First-principles data

PW91 run on LiTaO3 (R-3c), -0.75% uniaxial strain along [1-100] finished: strain-induced change in total energy = 0.431 meV per atom, axial stress under uniaxial loading (tensile positive) = -1.718 GPa
DFT-PBE run on ordered CdSe0.5Te0.5 (R3m, no. 160), biaxially strained by -1.5% in the (0001) plane finished: calculated band gap = 0.21 eV
PBE+D3(BJ) run on BiSb3SeTe5 (Cm, no. 8) finished: heat of formation = -0.13 eV/atom
DFT-PBEsol run on B20 CoGe (P2_13, no. 198) finished: volume = 12.0 Å³ per atom